Simulation summary

We ran PBE on a two-dimensional (2D) nanosheet of CdSn5O6 (remark: doubtful) and found that its electron affinity is 2.6 eV.

We ran PBEsol on a two-dimensional (2D) nanosheet of HfSeTe (+4.8% biaxial strain in its plane) (remark: doubtful) and found that its electron affinity is 4.7 eV.

We ran HSE06 on a two-dimensional (2D) nanosheet of HfZrS3Se and found that its electron affinity is 5.0 eV.

We ran PBEsol on a two-dimensional (2D) nanosheet of GeBi2S2Te2 (remark: doubtful) and found that its electron affinity is 5.2 eV.

When a two-dimensional (2D) nanosheet of SnCdS2 (on the lattice of SnCdSe2) is calculated with HSE06@PBE (remark: doubtful), the electron affinity is 4.1 eV.

We ran PBE on a sheet of SnO and found that its electron affinity is 2.4 eV.

We ran PBE0@PBE on a two-dimensional (2D) nanosheet of Sb2SeTe2 (+1.5% uniaxial strain along a shortest lattice vector, other dimensions held) (remark: doubtful) and found that its electron affinity is 3.9 eV.

When a two-dimensional (2D) nanosheet of BiSbTe3 is calculated with PBE, the electron affinity is 4.5 eV.

When a sheet of Ga2SeS is calculated with PBE+SOC, the electron affinity is 4.0 eV.

We ran PBE on a two-dimensional (2D) nanosheet of VSSe (remark: doubtful) and found that its electron affinity is 5.8 eV.

When a two-dimensional (2D) nanosheet of ordered InSe0.75S0.25 (+1% biaxial strain in its plane) is calculated with HSE06@PBE (remark: doubtful), the electron affinity is 4.4 eV.

We ran PBEsol on a two-dimensional (2D) nanosheet of GeTaVS6 (+6% uniaxial strain in its plane, at right angles to a shortest lattice vector, other dimensions held) and found that its electron affinity is 5.5 eV.

We ran rev-vdW-DF2 on a two-dimensional (2D) nanosheet of tin disulfide and found that its electron affinity is 6.1 eV.

When a two-dimensional (2D) nanosheet of hafnia is calculated with HSE03, the electron affinity is 2.6 eV.

We ran r2SCAN+SOC on a two-dimensional (2D) nanosheet of gallium(II) sulfide (+2.4% biaxial strain in its plane) and found that its electron affinity is 4.0 eV.

When a two-dimensional (2D) nanosheet of Hf2Pt2Se3S5 (+1.5% biaxial strain in its plane) is calculated with PBE, the electron affinity is 4.7 eV.

We ran r2SCAN on a two-dimensional (2D) nanosheet of Hf2ZrS2Se4 (+2.25% uniaxial strain in its plane, at right angles to a shortest lattice vector) (remark: doubtful) and found that its electron affinity is 5.0 eV.

When a sheet of Mg2SnSe6S is calculated with r2SCAN+D3(BJ) (remark: doubtful), the electron affinity is 4.6 eV.

We ran HSE03 on a two-dimensional (2D) nanosheet of copper(I) sulfate and found that its electron affinity is 2.8 eV.

We ran PBE0@PBE on a sheet of GaSBr (+0.5% biaxial strain in its plane) and found that its electron affinity is 4.2 eV.

We ran PBE on a sheet of Bi4SeTe5 (remark: doubtful) and found that its electron affinity is 4.7 eV.

When a two-dimensional (2D) nanosheet of Al4TeSeS2 is calculated with LDA (remark: doubtful), the electron affinity is 4.3 eV.

When a sheet of BiInSb4Te9 (-0.8% biaxial strain in its plane) is calculated with PBEsol (remark: doubtful), the electron affinity is 4.6 eV.

When a two-dimensional (2D) nanosheet of SnSSe is calculated with HSE06@PBE (remark: doubtful), the electron affinity is 4.9 eV.

We ran PBE on a two-dimensional (2D) nanosheet of ordered W0.5Mo0.5O3 (remark: doubtful) and found that its electron affinity is 8.2 eV.

When a two-dimensional (2D) nanosheet of WSSe (+2% biaxial strain in its plane) is calculated with r2SCAN (remark: doubtful), the electron affinity is 4.5 eV.

We ran HSE06@PBE on a two-dimensional (2D) nanosheet of antimony(III) telluride and found that its electron affinity is 4.0 eV.

We ran PBE0@PBE on a two-dimensional (2D) nanosheet of ordered CdS0.5Se0.5 (remark: doubtful) and found that its electron affinity is 4.1 eV.

When a two-dimensional (2D) nanosheet of indium monotelluride (+1% biaxial strain in its plane) is calculated with PBE, the electron affinity is 4.2 eV.

We ran r2SCAN+rVV10 on a two-dimensional (2D) nanosheet of ordered W0.5Mo0.5S2 and found that its electron affinity is 4.2 eV.

When a two-dimensional (2D) nanosheet of lead(II) oxide (+2% uniaxial strain along a shortest lattice vector) is calculated with PBEsol, the electron affinity is 2.2 eV.

We ran HSEsol on a sheet of MoW3Se8 and found that its electron affinity is 3.5 eV.